DFT results

formula & case & theory & remark & A$_{iso}$(¹⁷⁵Lu) [MHz] & anisotropic ¹⁷⁵Lu hyperfine constant b (A∥ = a + 2b) [MHz] \\
\hline
baddeleyite-type hafnium(IV) oxide & (Lu$_\text{Hf}$–Ta$_\text{Hf}$) defect complex, charge +1, spin 1/2, about C1 symmetry, nucleus: Lu with 7 O at 2.15 to 2.33 Å, part of the defect, 2.33 Å from the atom with the most spin & HSE06 hybrid DFT & the isotropic part lacks core polarization & -22.7 & -0.83 \\